DFT results

## θ-CuAl2 symmetric tilt grain boundary (112)[1-10] with substitutional Zn on Al sites, with 1.21 solute atoms per square nanometre
r2SCAN meta-GGA results
remark: may include another fault beside the boundary; a lower structure may exist
min. Zn-Cu interatomic distance, d_min: 2.48 angstrom
min. Zn-Al interatomic distance, d_min: 2.69 angstrom
GB expansion along the plane normal, referenced to the clean GB: -0.02 angstrom